Calculated properties

Task: estimate the DFT-r2SCAN result for Rb$_{2}$SnZn$_{2}$Te$_{4}$ (No. 12) (remark: without LO-TO splitting).
Answer: highest optical phonon frequency at Γ 195 1/cm